Calculated properties

| Crystal | Space group | System | Theory | Remark | Result |
|---|---|---|---|---|---|
| Ti<sub>2</sub>MnTe<sub>6</sub> | - | point defect As<sub>Te</sub> (next to 2 Mn and 1 Ti) in a sheet, 1 in 18 | mBEEF | doubtful | vacuum work function 5.17 eV |
| Bi<sub>3</sub>TeS<sub>2</sub> | P-3m1, trigonal | point defect V<sub>S</sub><sup>0</sup> (6-fold site), 48-atom cell | HSE06+D3(BJ) | - | calculated largest gap near E<sub>F</sub> 0.222 eV; calculated HOMO-LUMO energy gap ΔE<sub>HL</sub> 0.222 eV |
| Y<sub>2</sub>Pt<sub>6</sub>Si | R-3m, rhombohedral | (0001)-oriented surface, 5.8 Å film | HSE06 | doubtful: it includes the strain energy of another functional's geometry | surface formation energy 1.01 J/m2 |
| CsCuZnSe<sub>2</sub> | Cmme, orthorhombic | point defect Se<sub>Cu</sub><sup>0</sup>, 30-atom cell | r2SCAN | - | mean radial shift ⟨Δr⟩ of the defect's first neighbours (negative if inward) 0.357 Å; maximum host-atom displacement 0.647 Å |